| formula | system | functional | remark | energy of adsorption (negative = exothermic) [eV] |
|---|---|---|---|---|
| CO2 adsorbed on Ru(10-15) precovered with 8.9 O per nm² | 1.35 nm² cell | RPBE//rev-vdW-DF2 | the same calculation in rev-vdW-DF2 missed its lab check on clean surfaces; the search may have missed a lower arrangement of the layer | 0.17 |